Computed values

A freestanding sheet of ordered InTe0.5Se0.5 (+2.25% in-plane biaxial strain) was studied in PBEsol (remark: doubtful), where its electron affinity equals 4.40 eV.